First-principles data

Ti8AlS9 [R3m], distant pair
functional: r²SCAN+D3(BJ)
electronic DOS in a window of about ±0.4 eV centered on the Fermi energy: 0.329 states/eV per atom

Al2GaPN2 [C2]
functional: PBEsol
electronic DOS in a window of about ±0.4 eV centered on the Fermi energy: 0.110 states/eV per atom
mixing enthalpy with respect to Immm Al2GaP3 and Immm Al2GaN3: 278.3 meV/atom

Ti12AgZn3 [P4/mmm], neutral Zn vacancy defect (site 2 of 2), 32 atoms/cell
functional: r2SCAN
electronic DOS in a window of about ±0.4 eV centered on the Fermi energy: 1.339 states/eV per atom

NbB2 [P-3m1], Pb substituting for Nb, 1 in 18
functional: HSE06
electronic DOS in a window of about ±0.4 eV centered on the Fermi energy: 0.283 states/eV per atom

CoPdSb2 [P-3m1]
functional: LDA (VWN)
electronic DOS in a window of about ±0.4 eV centered on the Fermi energy: 0.642 states/eV per atom

Fe6Co2PtNi [P4mm]
functional: optPBE-vdW
electronic DOS in a window of about ±0.4 eV centered on the Fermi energy: 0.932 states/eV per atom
DOS spin polarization near EF: -44.78 %
largest atomic spin magnetic moment: 2.813 Bohr magnetons

B20 PdAl, Cr-for-Al substitution, site fraction 1/16
functional: HSE06
electronic DOS in a window of about ±0.4 eV centered on the Fermi energy: 0.267 states/eV per atom
DOS spin polarization near EF: 15.07 %
net spin magnetisation per cell: 2.944 Bohr magnetons
largest atomic spin magnetic moment: 3.704 Bohr magnetons

TaW3Se8 [Imm2], Br-for-Se substitution (site 4 of 4), site fraction 1/16
functional: rVV10
electronic DOS in a window of about ±0.4 eV centered on the Fermi energy: 0.219 states/eV per atom

Ba2Nb5O9 [P4/mmm], Rb substituting for Ba, 1 in 4
functional: PBEsol
electronic DOS in a window of about ±0.4 eV centered on the Fermi energy: 0.217 states/eV per atom

NbIr [Pmma], Fe-for-Nb substitution (site 2 of 2), site fraction 1/12
functional: r2SCAN
electronic DOS in a window of about ±0.4 eV centered on the Fermi energy: 0.770 states/eV per atom
DOS spin polarization near EF: -3.19 %
largest atomic spin magnetic moment: 2.836 Bohr magnetons

Mg3Cu8Zn [Cm], Li-for-Cu substitution (site 3 of 4), site fraction 1/24
functional: HSE06
electronic DOS in a window of about ±0.4 eV centered on the Fermi energy: 0.294 states/eV per atom

In2Sb4TeSe7 [Pm]
functional: LDA
electronic DOS in a window of about ±0.4 eV centered on the Fermi energy: 0.373 states/eV per atom

zirconium trialuminide [C2/m]
functional: PBEsol
electronic DOS in a window of about ±0.4 eV centered on the Fermi energy: 0.261 states/eV per atom

Sc2ZnAl3 [R-3m], Nb substituting for Sc, 1 in 8
functional: r2SCAN
electronic DOS in a window of about ±0.4 eV centered on the Fermi energy: 0.591 states/eV per atom

MgSc3O [Pm-3m], neutral Mg-on-Sc antisite, 40-atom cell
functional: HSE06
electronic DOS in a window of about ±0.4 eV centered on the Fermi energy: 0.460 states/eV per atom

Mn2Ru4SbAs [P4/mmm]
functional: SCAN
electronic DOS in a window of about ±0.4 eV centered on the Fermi energy: 0.505 states/eV per atom
DOS spin polarization near EF: 89.99 %
largest atomic spin magnetic moment: 3.717 Bohr magnetons